{"formula": "Na2Se3 (sodium triselenide)", "sg": "#36", "case": "(110) facet, 17.3 Å film", "xc": "GGA-PBEsol", "average distance from each atom to its closest neighbor [Å]": 2.652, "slab thickness between the outermost nuclei [Å]": 16.75, "minimum distance between any two atoms [Å]": 2.384}